Simulation summary

Formula & Symmetry & System & Functional & Remark & Result \\
\hline
tetragonal Zn$_3$Se$_2$Te & No. 119 & - & HSE06@PBE & - & calculated band gap 2.0 eV \\
rhombohedral Ta$_2$Nb$_3$W & No. 166 & - & GGA-PBEsol & without LO-TO splitting & top optical phonon 364 cm⁻¹ \\
BaCF & C2/m & +2.4% biaxial strain in the (001) plane & r²SCAN & - & energy relative to the unstrained cell 5.715 meV/atom; mean in-plane stress, positive in tension 1.716 GPa \\
cubic ScPdPtZn & No. 216 & - & MS1 & - & energy of formation -0.9 eV per atom \\